Simulation summary

Rb2CoMnS4 (Fddd) | r2SCAN+rVV10 | atomic volume: 25.6 Å³ per atom
SrEuTcH6 (F-43m) | DFT (r2SCAN) | atomic volume: 12.0 Å³ per atom
Na2CdGeF8 (Cmmm, No. 65) | DFT (r2SCAN) | atomic volume: 13.6 Å³ per atom
NaMgInBr6 (P-31c, No. 163) | r2SCAN+rVV10 | atomic volume: 28.6 Å³ per atom
spinel MgIn2O4 (Fd-3m) | DFT (r2SCAN) | atomic volume: 12.8 Å³ per atom
NaYbP2S6 (P-1, No. 2) | r2SCAN+rVV10 | atomic volume: 23.1 Å³ per atom
Ca2CuRh3O8 (Cm, No. 8) | r2SCAN+U | atomic volume: 12.7 Å³ per atom
CaMg2Ag2 (I4/mmm, No. 139) | DFT (r2SCAN) | atomic volume: 23.3 Å³ per atom